With DFT-r2SCAN, we obtain for Cu substituting for Mg in bridgmanite (MgSiO3) (Pnma) (1 in 8) a total spin moment per cell of 1 μ_B and a largest single-site spin moment (m_max) of 0.689 μ_B. Calculations on a neutral La vacancy defect in rhombohedral La2ZnCrO6 (R-3, No. 148) (40-atom cell) with PBEsol+U yield a total spin moment per cell of 5 μ_B and a largest single-site spin moment (m_max) of 1.985 μ_B. Calculations on a neutral W antisite on the Te site in a sheet of WSTe (48-atom cell) with EV93 yield a total spin moment per cell of 2 μ_B and a largest single-site spin moment (m_max) of 1.223 μ_B. With SCAN+rVV10, we obtain for Cl substituting for S (next to 3 In and 1 Mg) in MgMnIn4S8 (R3m) (1 in 16) (remark: not the ground state; doubtful: the moment doesn't fit the electron count, so bands are partly filled on this k-mesh) a total spin moment per cell of 9.739 μ_B and a largest single-site spin moment (m_max) of 4.418 μ_B. Calculations on a neutral Se antisite on the Ga site in rhombohedral YGaSe2 (R-3m, No. 166) (28-atom cell) with DFT-r2SCAN yield a total spin moment per cell of 3.001 μ_B. With DFT-PBEsol, we obtain for a neutral Os vacancy defect in cubic Sr2OsH6 (Fm-3m, No. 225) (72-atom cell) a total spin moment per cell of 2 μ_B and a largest single-site spin moment (m_max) of 0.130 μ_B. With AM05, we obtain for Ge at the Se position in B4 MgSe (1 in 24) a total spin moment per cell of 1.997 μ_B and a largest single-site spin moment (m_max) of 0.564 μ_B. With DFT-r2SCAN, we obtain for a neutral In vacancy defect (site 2 of 4) in monoclinic ordered In0.8Al0.2N (Cm, No. 8) (30-atom cell) a total spin moment per cell of 3 μ_B and a largest single-site spin moment (m_max) of 0.704 μ_B. Calculations on a neutral Ga vacancy (site 2 of 3) in InGa6P7 (P1) (28-atom cell) with TASK (remark: doubtful: the moment doesn't fit the electron count, so bands are partly filled on this k-mesh) yield a total spin moment per cell of 1.667 μ_B and a largest single-site spin moment (m_max) of 0.338 μ_B. With TM, we obtain for In substituting for Sn (next to 3 Br and 3 I) in Sn3Br2I4 (P-3m1) (1 in 12) (remark: doubtful: the moment doesn't fit the electron count, so bands are partly filled on this k-mesh) a total spin moment per cell of 0.777 μ_B and a largest single-site spin moment (m_max) of 0.259 μ_B. Calculations on Sb substituting for Te (4-fold site) in K2Te5 (C2/m) (1 in 20) with BLYP (remark: doubtful) yield a total spin moment per cell of 0.011 μ_B and a largest single-site spin moment (m_max) of 0.001 μ_B. With DFT-r2SCAN, we obtain for a neutral F interstitial in cubic BaZrO3 (Pm-3m) (40-atom cell) a total spin moment per cell of 1 μ_B and a largest single-site spin moment (m_max) of 0.621 μ_B.